Calculated properties

Task: estimate the r2SCAN+rVV10 result for a-As45S17Se38 (remark: a learned potential made the glass).
Answer: mass density 4.11 g/cc

Q: What does r2SCAN meta-GGA give for amorphous Ir7Pd32W61 alloy (remark: a learned potential made the glass)?
A: The mass density is 16.641 g/cc, the average CN is 12.331, the average bond length d_avg is 2.821 Å and the energy of formation is 0.271 eV/atom.

Q: What does r2SCAN+rVV10 give for a-Al0.62Hf0.24Sc0.14O1.62 (remark: a learned potential made the glass)?
A: The mass density is 5.12 g/cc.

Task: estimate the r2SCAN+rVV10 result for a-Ge25In16Sb11Se48 (remark: a learned potential made the glass).
Answer: mass density 5.30 g/cc